First-principles data

| Crystal | Space group | Method | Result |
|---|---|---|---|
| UCs<sub>2</sub>O<sub>2</sub>Se<sub>2</sub> | C2/m, no. 12 | r2SCAN+rVV10 | cesium 5p occupation number per atom 6.0; barycentre of the filled part of the Cs 5p band referenced to the valence band edge E<sub>v</sub> -7.44 eV; uranium 6d occupation number per atom 2.3; barycentre of the filled part of the U 6d band referenced to the valence band edge E<sub>v</sub> -3.70 eV; uranium 5f occupation number per atom 2.7; barycentre of the filled part of the U 5f band referenced to the valence band edge E<sub>v</sub> -2.22 eV |
| In<sub>2</sub>ZnAu<sub>4</sub>Ca | R-3m, no. 166 | r²SCAN | gold 5d occupation number per atom 9.7; Au 5d-band center vs. E<sub>F</sub> (occupied states) -4.82 eV; zinc 3d occupation number per atom 10; Zn 3d-band center vs. E<sub>F</sub> (occupied states) -7.82 eV; indium 5s occupation number per atom 1.5; In 5s-band center vs. E<sub>F</sub> (occupied states) -5.75 eV |
| WO<sub>5</sub>P | C2/c, no. 15 | r2SCAN+U | tungsten 5d occupation number per atom 3.2; barycentre of the filled part of the W 5d band referenced to the valence band edge E<sub>v</sub> -5.24 eV; phosphorus 3p occupation number per atom 1.0; barycentre of the filled part of the P 3p band referenced to the valence band edge E<sub>v</sub> -7.02 eV; oxygen 2p occupation number per atom 5.0; barycentre of the filled part of the O 2p band referenced to the valence band edge E<sub>v</sub> -4.66 eV |
| Pt<sub>2</sub>Ca | P6<sub>3</sub>/mmc, no. 194 | r²SCAN | platinum 5d occupation number per atom 9.2; Pt 5d-band center vs. E<sub>F</sub> (occupied states) -3.33 eV |
| tetratin triphosphide | R-3m, no. 166 | r²SCAN | tin 5s occupation number per atom 1.6; Sn 5s-band center vs. E<sub>F</sub> (occupied states) -6.58 eV; tin 5p occupation number per atom 2.1; phosphorus 3p occupation number per atom 3.7; P 3p-band center vs. E<sub>F</sub> (occupied states) -3.53 eV |
| C<sub>5</sub>H<sub>4</sub>CaN<sub>2</sub>O<sub>5</sub> | P2<sub>1</sub>/c, no. 14 | r2SCAN+rVV10 | carbon 2p occupation number per atom 2.3; barycentre of the filled part of the C 2p band referenced to the valence band edge E<sub>v</sub> -5.97 eV; oxygen 2p occupation number per atom 4.8; barycentre of the filled part of the O 2p band referenced to the valence band edge E<sub>v</sub> -3.66 eV; nitrogen 2p occupation number per atom 3.7; barycentre of the filled part of the N 2p band referenced to the valence band edge E<sub>v</sub> -5.09 eV |
| PtPdTiMg | F-43m, no. 216 | r²SCAN | titanium 3d occupation number per atom 2.8; Ti 3d-band center vs. E<sub>F</sub> (occupied states) -2.54 eV; palladium 4d occupation number per atom 9.4; Pd 4d-band center vs. E<sub>F</sub> (occupied states) -3.68 eV; platinum 5d occupation number per atom 9.1; Pt 5d-band center vs. E<sub>F</sub> (occupied states) -3.99 eV |
| In<sub>5</sub>MgCa | P4/mmm, no. 123 | r²SCAN | indium 5s occupation number per atom 1.4; In 5s-band center vs. E<sub>F</sub> (occupied states) -5.15 eV; indium 5p occupation number per atom 2.2; In 5p-band center vs. E<sub>F</sub> (occupied states) -2.72 eV |
| Pu<sub>2</sub>MnCuO<sub>8</sub> | Cmmm, no. 65 | r2SCAN+U | copper 3d occupation number per atom 9.1; barycentre of the filled part of the Cu 3d band referenced to the valence band edge E<sub>v</sub> -2.42 eV; manganese 3d occupation number per atom 4.8; barycentre of the filled part of the Mn 3d band referenced to the valence band edge E<sub>v</sub> -4.49 eV; plutonium 6d occupation number per atom 1.4; barycentre of the filled part of the Pu 6d band referenced to the valence band edge E<sub>v</sub> -4.00 eV |
| bismuth orthovanadate | C2, no. 5 | r²SCAN | bismuth 6s occupation number per atom 1.7; barycentre of the filled part of the Bi 6s band referenced to the valence band edge E<sub>v</sub> -7.51 eV; bismuth 6p occupation number per atom 1.2; barycentre of the filled part of the Bi 6p band referenced to the valence band edge E<sub>v</sub> -3.26 eV; vanadium 3d occupation number per atom 2.9; barycentre of the filled part of the V 3d band referenced to the valence band edge E<sub>v</sub> -2.94 eV |
| Ni<sub>3</sub>Co<sub>6</sub>MoTi<sub>2</sub> | R3m, no. 160 | r²SCAN | nickel 3d occupation number per atom 8.8; Ni 3d-band center vs. E<sub>F</sub> (occupied states) -2.34 eV |
| CdPdGd | P-62m, no. 189 | r²SCAN | gadolinium 5d occupation number per atom 2.2; Gd 5d-band center vs. E<sub>F</sub> (occupied states) -2.19 eV; gadolinium 4f occupation number per atom 7.0; Gd 4f-band center vs. E<sub>F</sub> (occupied states) -5.70 eV; palladium 4d occupation number per atom 9.4; Pd 4d-band center vs. E<sub>F</sub> (occupied states) -3.25 eV |
| BaSr2Al | P4/mmm | r²SCAN | barium 5p occupation number per atom 6.0; Ba 5p-band center vs. E<sub>F</sub> (occupied states) -14.64 eV; aluminum 3p occupation number per atom 3.0; Al 3p-band center vs. E<sub>F</sub> (occupied states) -1.04 eV |
| RbLaPdO3 | C2/m | r²SCAN | rubidium 4p occupation number per atom 5.9; barycentre of the filled part of the Rb 4p band referenced to the valence band edge E<sub>v</sub> -10.69 eV; lanthanum 5d occupation number per atom 1.2; barycentre of the filled part of the La 5d band referenced to the valence band edge E<sub>v</sub> -3.15 eV; lanthanum 4f occupation number per atom 0.2; barycentre of the filled part of the La 4f band referenced to the valence band edge E<sub>v</sub> -2.09 eV |
| SrRb<sub>2</sub>I<sub>2</sub>Cl<sub>2</sub> | I4/mmm, no. 139 | r2SCAN+rVV10 | rubidium 4p occupation number per atom 6.0; barycentre of the filled part of the Rb 4p band referenced to the valence band edge E<sub>v</sub> -9.74 eV; iodine 5p occupation number per atom 5.7; barycentre of the filled part of the I 5p band referenced to the valence band edge E<sub>v</sub> -0.44 eV; chlorine 3p occupation number per atom 5.8; barycentre of the filled part of the Cl 3p band referenced to the valence band edge E<sub>v</sub> -2.30 eV |
| ZnPtIrTi | I-4m2, no. 119 | r²SCAN | titanium 3d occupation number per atom 2.9; Ti 3d-band center vs. E<sub>F</sub> (occupied states) -2.84 eV; iridium 5d occupation number per atom 8.2; Ir 5d-band center vs. E<sub>F</sub> (occupied states) -3.03 eV; platinum 5d occupation number per atom 9.0; Pt 5d-band center vs. E<sub>F</sub> (occupied states) -4.12 eV |
| Pd<sub>2</sub>Sc<sub>3</sub>Si<sub>4</sub> | C2/m, no. 12 | r²SCAN | scandium 3d occupation number per atom 1.9; Sc 3d-band center vs. E<sub>F</sub> (occupied states) -2.11 eV; palladium 4d occupation number per atom 9.3; Pd 4d-band center vs. E<sub>F</sub> (occupied states) -4.15 eV; silicon 3p occupation number per atom 3.1; Si 3p-band center vs. E<sub>F</sub> (occupied states) -3.51 eV |
| RbLaPtO3 | C2/m | r²SCAN | rubidium 4p occupation number per atom 5.9; barycentre of the filled part of the Rb 4p band referenced to the valence band edge E<sub>v</sub> -11.17 eV; lanthanum 5d occupation number per atom 1.2; barycentre of the filled part of the La 5d band referenced to the valence band edge E<sub>v</sub> -3.84 eV; lanthanum 4f occupation number per atom 0.2; barycentre of the filled part of the La 4f band referenced to the valence band edge E<sub>v</sub> -2.67 eV |
| AlFeTa | Imma, no. 74 | r²SCAN | tantalum 5d occupation number per atom 4.1; Ta 5d-band center vs. E<sub>F</sub> (occupied states) -2.03 eV; iron 3d occupation number per atom 6.8; Fe 3d-band center vs. E<sub>F</sub> (occupied states) -2.52 eV; aluminum 3p occupation number per atom 2.5; Al 3p-band center vs. E<sub>F</sub> (occupied states) -3.55 eV |
| Pb<sub>3</sub>CaBr<sub>8</sub> | R-3m, no. 166 | r2SCAN+rVV10 | lead 6s occupation number per atom 2.0; barycentre of the filled part of the Pb 6s band referenced to the valence band edge E<sub>v</sub> -6.33 eV; lead 6p occupation number per atom 1.4; bromine 4p occupation number per atom 5.5; barycentre of the filled part of the Br 4p band referenced to the valence band edge E<sub>v</sub> -1.65 eV |
| ZnUF6 | C2/m | r2SCAN+U | zinc 3d occupation number per atom 9.9; barycentre of the filled part of the Zn 3d band referenced to the valence band edge E<sub>v</sub> -5.15 eV; uranium 6d occupation number per atom 1.1; barycentre of the filled part of the U 6d band referenced to the valence band edge E<sub>v</sub> -5.60 eV; uranium 5f occupation number per atom 2.6; barycentre of the filled part of the U 5f band referenced to the valence band edge E<sub>v</sub> -1.14 eV |
| C3H7N9O | P21/c | r2SCAN+rVV10 | carbon 2p occupation number per atom 1.9; barycentre of the filled part of the C 2p band referenced to the valence band edge E<sub>v</sub> -6.22 eV; hydrogen 1s occupation number per atom 0.5; barycentre of the filled part of the H 1s band referenced to the valence band edge E<sub>v</sub> -7.71 eV; oxygen 2p occupation number per atom 4.1; barycentre of the filled part of the O 2p band referenced to the valence band edge E<sub>v</sub> -6.29 eV |
| Pd3TlH | Pm-3m | r²SCAN | palladium 4d occupation number per atom 9.4; Pd 4d-band center vs. E<sub>F</sub> (occupied states) -2.70 eV; thallium 6s occupation number per atom 1.4; Tl 6s-band center vs. E<sub>F</sub> (occupied states) -6.77 eV; thallium 6p occupation number per atom 1.8; Tl 6p-band center vs. E<sub>F</sub> (occupied states) -3.68 eV |
| magnesium manganese(III) oxide | Imma, no. 74 | r2SCAN+U | manganese 3d occupation number per atom 5.0; barycentre of the filled part of the Mn 3d band referenced to the valence band edge E<sub>v</sub> -3.66 eV; oxygen 2p occupation number per atom 5.2; barycentre of the filled part of the O 2p band referenced to the valence band edge E<sub>v</sub> -3.79 eV |
| 1T'-tungsten telluride | P2<sub>1</sub>/m, no. 11 | r2SCAN+rVV10 | tungsten 5d occupation number per atom 5.1; W 5d-band center vs. E<sub>F</sub> (occupied states) -2.77 eV; tellurium 5s occupation number per atom 1.8; Te 5s-band center vs. E<sub>F</sub> (occupied states) -11.50 eV; tellurium 5p occupation number per atom 4.1; Te 5p-band center vs. E<sub>F</sub> (occupied states) -3.29 eV |
| MoBaRbF<sub>6</sub> | P-31c, no. 163 | r2SCAN+U | rubidium 4p occupation number per atom 6.0; barycentre of the filled part of the Rb 4p band referenced to the valence band edge E<sub>v</sub> -9.46 eV; barium 5p occupation number per atom 5.9; barycentre of the filled part of the Ba 5p band referenced to the valence band edge E<sub>v</sub> -11.64 eV; molybdenum 4d occupation number per atom 3.9; barycentre of the filled part of the Mo 4d band referenced to the valence band edge E<sub>v</sub> -2.39 eV |
| AuBaLiS<sub>2</sub> | P2/c, no. 13 | r2SCAN+rVV10 | barium 5p occupation number per atom 6.0; barycentre of the filled part of the Ba 5p band referenced to the valence band edge E<sub>v</sub> -12.35 eV; gold 5d occupation number per atom 9.6; barycentre of the filled part of the Au 5d band referenced to the valence band edge E<sub>v</sub> -3.38 eV; sulfur 3p occupation number per atom 5.2; barycentre of the filled part of the S 3p band referenced to the valence band edge E<sub>v</sub> -2.03 eV |
| C2H6ClN5O4 | P-1 | r2SCAN+rVV10 | nitrogen 2p occupation number per atom 3.6; barycentre of the filled part of the N 2p band referenced to the valence band edge E<sub>v</sub> -5.84 eV; chlorine 3p occupation number per atom 1.4; barycentre of the filled part of the Cl 3p band referenced to the valence band edge E<sub>v</sub> -9.09 eV |
| U<sub>2</sub>CeTl<sub>3</sub>Se<sub>6</sub> | C2/m, no. 12 | r2SCAN+rVV10 | thallium 6s occupation number per atom 1.9; barycentre of the filled part of the Tl 6s band referenced to the valence band edge E<sub>v</sub> -5.62 eV; thallium 6p occupation number per atom 0.9; cerium 5d occupation number per atom 1.8; cerium 4f occupation number per atom 1.2; barycentre of the filled part of the Ce 4f band referenced to the valence band edge E<sub>v</sub> -0.50 eV |
| NiNa<sub>4</sub>F<sub>6</sub> | R-3c, no. 167 | r2SCAN+U | nickel 3d occupation number per atom 8.2; barycentre of the filled part of the Ni 3d band referenced to the valence band edge E<sub>v</sub> -1.57 eV; fluorine 2p occupation number per atom 5.8; barycentre of the filled part of the F 2p band referenced to the valence band edge E<sub>v</sub> -2.54 eV |
| Sn<sub>2</sub>Ga<sub>5</sub>In<sub>4</sub> | P2/m, no. 10 | r²SCAN | indium 5s occupation number per atom 1.2; In 5s-band center vs. E<sub>F</sub> (occupied states) -4.66 eV; indium 5p occupation number per atom 1.6; In 5p-band center vs. E<sub>F</sub> (occupied states) -3.84 eV; gallium 4s occupation number per atom 1.2; Ga 4s-band center vs. E<sub>F</sub> (occupied states) -5.77 eV |
| InAu<sub>14</sub>Cu | Amm2, no. 38 | r²SCAN | indium 5p occupation number per atom 2.5; In 5p-band center vs. E<sub>F</sub> (occupied states) -4.39 eV |